Within MS2, wurtzite magnesium telluride is found to have a K_0 of 38 GPa.

Within MACE-MPA-0+D3(BJ) (machine-learned potential), magnesium zinc chloride (Mg2ZnCl6) (C2/m, no. 12) (biaxially strained by -1% in the (001) plane) is found to have a volume per atom of 21.3 Å³/atom.

Within GGA-PBEsol, Mn4InAlB4 (Cmmm) (spins alternating (001) planes) is found to have a mass per unit volume of 7.016 g/cc and an average nearest-neighbor distance of 2.024 angstrom.

Within MACE-MPA-0+D3(BJ) (machine-learned potential), indium aluminum arsenide (In3Al2As5) (Cm, no. 8) is found to have a volume per atom of 26.0 Å³/atom.

In experiments on InSe (phase not stated), the band gap is 1.3 eV (300 K). monoclinic indium monoselenide was studied in HSE06@PBE, where its theoretical energy gap equals 1.07 eV.

TaP (tantalum phosphide) (I41md, no. 109) (-4.5% [100] uniaxial strain, lateral dimensions fixed) was studied in PET-OMAD-S (machine-learned potential), where its E_strained − E_unstrained equals 36.14 meV/atom and its uniaxial normal stress (compression negative) equals -17.54 GPa.

Within GGA-PBE, AgKBrI (R3m, no. 160) is found to have a volume per atom of 33.7 Å³/atom.

Pd2Si (palladium silicide) (Pnma, no. 62) was studied in GGA-PBEsol (remark: without LO-TO splitting), where its maximum zone-center phonon frequency (no LO-TO splitting) equals 427 cm-1.

lead zinc oxide (PbZnO2) (P4mm, no. 99) was studied in DFT-LDA, where its volume per atom equals 15.2 Å³/atom.

In5P3As2 (R3m, no. 160) (at p = 6 GPa) was studied in PET-MAD-S 1.6 (machine-learned potential), where its volume per atom equals 24.7 Å³/atom.

InTaS2Se2 (Pm) (-0.5% biaxial strain in the (100) plane) was studied in PBE0, where its theoretical energy gap equals 1.16 eV.

Within GGA-PBEsol, TiVO4 (Pc) (+1.5% biaxial strain in the (010) plane) is found to have an electronic density of states near the Fermi level (within about 0.4 eV) of 0.360 states/eV per atom, a highest spin magnetic moment among all atomic sites of 0.941 μ_B, an E_strained − E_unstrained of 3.261 meV/atom and a mean biaxial stress (tension positive) of 3.933 GPa.

thallium zinc zirconium sulfide (Tl2ZnZrS4) (C2/m, no. 12) (biaxially strained by +1% in the (001) plane) was studied in GGA-PBE, where its harmonic average of the effective mass of holes over crystal directions equals 0.730 m₀, its E_strained − E_unstrained equals 0.963 meV/atom and its mean biaxial stress (tension positive) equals 0.673 GPa.

Within GGA-PBEsol, a 2D sheet of Sn2SSe is found to have an a-axis lattice constant of 4.133 angstrom, a b lattice parameter of 4.208 angstrom, an average nearest-neighbor distance of 2.626 angstrom and a thickness d from the bottommost to the topmost atom of 2.748 angstrom.

calcium gadolinium silicide (CaGd3Si8) (R32, no. 155) was studied in PBE+U, where its formation energy equals -0.34 eV atom⁻¹.

Within optB88-vdW, Tl2ClI (Amm2) (-0.8% biaxial strain in the (001) plane) is found to have an E_strained − E_unstrained of 0.735 meV/atom and a mean biaxial stress (tension positive) of -0.414 GPa.

tungsten molybdenum telluride (WMoTe4) (Pm, no. 6) (sheared by +1.5% between the [010] and [001] axes) was studied in rVV10, where its theoretical energy gap equals 0.00 eV.

Within SevenNet-0 (machine-learned potential), hafnium titanium copper germanide (HfTiCu2Ge2) (I4mm, no. 107) (biaxially strained by +1.2% in the (110) plane) is found to have an E_strained − E_unstrained of 2.567 meV/atom and a mean biaxial stress (tension positive) of 2.137 GPa.

rutile SnO2 (P42/mnm) (+1% biaxial strain in the (110) plane) was studied in SevenNet-0 (machine-learned potential), where its lowest Γ-point phonon frequency excluding acoustic modes (imaginary reported as negative) equals 118.2 cm-1.

Within HSE, GeSi2 (C2/m) (+3% biaxial strain in the (001) plane) is found to have a theoretical energy gap of 0.66 eV.

Within DFT-LDA, HfSiGeO6 (P2, no. 3) is found to have a m_e* of 0.61 m₀.

Ga4Te3S (P3m1, no. 156) (biaxially strained by -3% in the (0001) plane) was studied in PBE+D3(BJ), where its lattice strain perpendicular to the (0001) planes equals 1.768 %.

Ga3AsSb2 (Imm2, no. 44) (sheared by +3.6% between the [010] and [001] axes) was studied in r²SCAN, where its E_strained − E_unstrained equals 5.126 meV/atom and its τ_shear equals 1.707 GPa.

layered hexagonal aluminum nitride (P63/mmc, no. 194) (P63/mmc starting geometry) was studied in r²SCAN (remark: doubtful), where its lattice parameter c equals 4.160 angstrom.

Within PBE+D3(BJ), niobium tungsten rhenium selenide (NbW2ReSe8) (P3m1, no. 156) is found to have a net spin moment of 0.04 μB/atom.

Within revPBE, a 2D sheet of tin cadmium oxide (Sn3CdO4) is found to have a theoretical minimum vertical band gap of 1.661 eV.

MnFePtCo9 intermetallic (P3m1, no. 156) (biaxially strained by +2% in the (0001) plane) was studied in LDA (VWN), where its electronic density of states near the Fermi level (within about 0.4 eV) equals 1.419 states/eV per atom, its degree of spin polarisation around E_F equals -40.77 % and its highest spin magnetic moment among all atomic sites equals 2.817 μ_B.

Li3Co2VO6 (C2/m) (-1% uniaxial strain along [010]) was studied in GGA-PBEsol, where its volume per atom equals 8.1 Å³/atom.

Within DFT-LDA, vanadium tungsten molybdenum telluride (V2WMoTe8) (P-6m2, no. 187) (remark: doubtful: it includes the strain energy of another functional's geometry) is found to have a formation energy of -0.20 eV atom⁻¹.

Within r²SCAN, sodium copper sulfide (NaCuS) (P4/nmm, no. 129) (biaxially strained by +3% in the (001) plane) is found to have a m_e* of 0.17 m₀.

Experimentally, VN (NaCl type, Fm-3m) has a band gap of 0 eV (a metal, no gap). Within DFT-LDA, VN (P-62m) is found to have a theoretical energy gap of 0.00 eV.

CuAl3 intermetallic (R-3m, no. 166) was studied in GGA-PBE, where its orientationally averaged unscreened plasma frequency equals 9.586 eV, its ħω_p,ab equals 9.516 eV, its c-axis Drude plasma frequency equals 9.726 eV, its direction-averaged ρλ equals 6.771 10⁻¹⁶ Ω m², its (ρλ)_ab equals 6.735 10⁻¹⁶ Ω m² and its ρ_0λ along c equals 6.843 10⁻¹⁶ Ω m².